Computed values

| formula | case | method | remark | result |
|---|---|---|---|---|
| organosilicate glass (SiCOH) with one methyl group to three Si (modelled as Si30C10O55H30) | one CO2 molecule | rev-vdW-DF2 on r2SCAN+rVV10 geometries | not checked against measurements; the glass is a bond-switching model | E$_{sol}$ (most stable site, vs. free gas, < 0 if bound, median of 5 cells) -0.35 eV |
| low-k organosilicate glass (SiCOH) with a 2:3 CH3:Si ratio (Si$_{27}$C$_{18}$O$_{45}$H$_{54}$ supercell) | one Xe atom | r2SCAN on r2SCAN+rVV10 geometries | not checked against measurements; the glass is a bond-switching model | E$_{sol}$ (most stable site, vs. free gas, < 0 if bound, median of 5 cells) 0.10 eV |
| borophosphosilicate glass with a 3:2:14 molar ratio of boron to phosphorus to silicon (model composition Si$_{28}$B$_6$P$_4$O$_{75}$) | one NH3 molecule | rev-vdW-DF2 on r2SCAN+rVV10 geometries | not checked against measurements; the glass is a bond-switching model; in some cells a structure isn't fully relaxed | E$_{sol}$ (most stable site, vs. free gas, < 0 if bound, median of 5 cells) -0.99 eV |
| Si$_{32}$P$_4$O$_{74}$ supercell representing PSG with Si/P = 8 | one H2 molecule | PBE0-D3(BJ) on r2SCAN+rVV10 geometries | not checked against measurements; the glass is a bond-switching model | E$_{sol}$ (most stable site, vs. free gas, < 0 if bound, median of 5 cells) -0.15 eV |
| amorphous SiO$_2$ containing one OH for every six silicon atoms (simulated as Si$_{36}$O$_{75}$H$_6$) | one HF molecule | r2SCAN on r2SCAN+rVV10 geometries | not checked against measurements; the glass is a bond-switching model | E$_{sol}$ (most stable site, vs. free gas, < 0 if bound, median of 5 cells) -0.59 eV |
| amorphous InGaZnO4 | one H2O molecule | rev-vdW-DF2 on r2SCAN+rVV10 geometries | not checked against measurements; a learned potential made the glass; for the intact gas, which may also react with the glass | E$_{sol}$ (most stable site, vs. free gas, < 0 if bound, median of 5 cells) -0.50 eV |
| amorphous carbon hydrogenated to 36 at.% H (model composition C$_{96}$H$_{54}$) | one HCl molecule | rev-vdW-DF2 on r2SCAN+rVV10 geometries | not checked against measurements; the glass is a bond-switching model; for the intact gas, which may also react with the glass | E$_{sol}$ (most stable site, vs. free gas, < 0 if bound, median of 5 cells) -0.46 eV |
| amorphous ZrO2 | one H2O molecule | r2SCAN+rVV10 | not checked against measurements; a learned potential made the glass; for the intact gas, which may also react with the glass | E$_{sol}$ (most stable site, vs. free gas, < 0 if bound, median of 5 cells) -0.90 eV; ZPE-corrected solution energy at the most stable site (relative to the free gas, negative if bound, median of 5 cells) -0.80 eV |
| amorphous HfAl2O5 | one He atom | r2SCAN+rVV10 | not checked against measurements; a learned potential made the glass | E$_{sol}$ (most stable site, vs. free gas, < 0 if bound, median of 5 cells) 0.27 eV; ZPE-corrected solution energy at the most stable site (relative to the free gas, negative if bound, median of 5 cells) 0.33 eV |
| densified amorphous SiO2 | one CH4 molecule | r2SCAN+rVV10 | not checked against measurements; the glass is a bond-switching model | E$_{sol}$ (most stable site, vs. free gas, < 0 if bound, median of 5 cells) 0.03 eV; ZPE-corrected solution energy at the most stable site (relative to the free gas, negative if bound, median of 5 cells) 0.14 eV |
| hydrogen-free silicon oxycarbide glass with 9 atomic percent carbon (simulated as Si$_{42}$C$_{10}$O$_{64}$) | one CO2 molecule | PBE0-D3(BJ) on r2SCAN+rVV10 geometries | not checked against measurements; the glass is a bond-switching model; for the intact gas, which may also react with the glass | E$_{sol}$ (most stable site, vs. free gas, < 0 if bound, median of 5 cells) -0.47 eV |
| OSG network (SiCOH) of composition Si$_{32}$C$_{16}$O$_{48}$H$_{32}$ whose bridging units are 25% CH$_2$ | one Xe atom | r2SCAN on r2SCAN+rVV10 geometries | not checked against measurements; the glass is a bond-switching model | E$_{sol}$ (most stable site, vs. free gas, < 0 if bound, median of 5 cells) -0.10 eV |
| carbon-doped oxide (SiCOH) with one CH3 per Si (amorphous Si$_{22}$C$_{22}$O$_{33}$H$_{66}$ model) | one Ne atom | rev-vdW-DF2 on r2SCAN+rVV10 geometries | not checked against measurements; the glass is a bond-switching model | E$_{sol}$ (most stable site, vs. free gas, < 0 if bound, median of 5 cells) -0.09 eV |
| B-doped silica glass with B/Si = 4/15 (simulated as Si$_{30}$B$_8$O$_{72}$) | one Ar atom | PBE0-D3(BJ) on r2SCAN+rVV10 geometries | not checked against measurements; the glass is a bond-switching model | E$_{sol}$ (most stable site, vs. free gas, < 0 if bound, median of 5 cells) -0.24 eV |
| amorphous-phase Al$_2$O$_3$ | one N2 molecule | PBE0-D3(BJ) on r2SCAN+rVV10 geometries | not checked against measurements; a learned potential made the glass; for the intact gas, which may also react with the glass | E$_{sol}$ (most stable site, vs. free gas, < 0 if bound, median of 5 cells) 0.81 eV |
| amorphous SiOCN network in which 11% of the atoms are hydrogen (simulation cell Si$_{40}$O$_{40}$N$_{18}$C$_{10}$H$_{14}$) | one NH3 molecule | r2SCAN+rVV10 | not checked against measurements; the glass is a bond-switching model | E$_{sol}$ (most stable site, vs. free gas, < 0 if bound, median of 5 cells) -0.74 eV; ZPE-corrected solution energy at the most stable site (relative to the free gas, negative if bound, median of 5 cells) -0.65 eV |
| hydrogenated amorphous silicon (a-Si:H) containing 10% hydrogen (H$_{12}$Si$_{108}$ supercell) | one CH4 molecule | r2SCAN+rVV10 | not checked against measurements; a learned potential made the glass | E$_{sol}$ (most stable site, vs. free gas, < 0 if bound, median of 5 cells) 0.05 eV; ZPE-corrected solution energy at the most stable site (relative to the free gas, negative if bound, median of 5 cells) 0.12 eV |
| amorphous-phase AlN | one He atom | r2SCAN on r2SCAN+rVV10 geometries | not checked against measurements; a learned potential made the glass | E$_{sol}$ (most stable site, vs. free gas, < 0 if bound, median of 5 cells) 0.60 eV |
| amorphous-phase Nb$_2$O$_5$ | one Ne atom | rev-vdW-DF2 on r2SCAN+rVV10 geometries | not checked against measurements; a learned potential made the glass | E$_{sol}$ (most stable site, vs. free gas, < 0 if bound, median of 5 cells) -0.04 eV |
| amorphous-phase Si$_4$O$_5$N$_2$ | one Cl2 molecule | r2SCAN on r2SCAN+rVV10 geometries | not checked against measurements; a learned potential made the glass; for the intact gas, which may also react with the glass | E$_{sol}$ (most stable site, vs. free gas, < 0 if bound, median of 5 cells) 0.35 eV |
| hydrogenated amorphous silicon carbonitride (SiCN:H) with 21% H (modelled as Si46N32C26H28) | one Xe atom | PBE0-D3(BJ) on r2SCAN+rVV10 geometries | not checked against measurements; the glass is a bond-switching model; in some cells counted from a lower form of the glass | E$_{sol}$ (most stable site, vs. free gas, < 0 if bound, median of 5 cells) -0.35 eV |
| amorphous-phase Si$_2$N$_2$O | one H2 molecule | r2SCAN on r2SCAN+rVV10 geometries | not checked against measurements; a learned potential made the glass | E$_{sol}$ (most stable site, vs. free gas, < 0 if bound, median of 5 cells) 0.05 eV |
| fluorinated silicate glass (SiOF) containing 7 at.% F (Si$_{36}$F$_8$O$_{68}$ cell) | one Ne atom | r2SCAN+rVV10 | not checked against measurements; the glass is a bond-switching model | E$_{sol}$ (most stable site, vs. free gas, < 0 if bound, median of 5 cells) -0.15 eV; ZPE-corrected solution energy at the most stable site (relative to the free gas, negative if bound, median of 5 cells) -0.14 eV |
| hydrogenated amorphous silicon carbonitride (SiCN:H) with 39% H (modelled as Si36N22C28H54) | one Xe atom | rev-vdW-DF2 on r2SCAN+rVV10 geometries | not checked against measurements; the glass is a bond-switching model | E$_{sol}$ (most stable site, vs. free gas, < 0 if bound, median of 5 cells) -0.18 eV |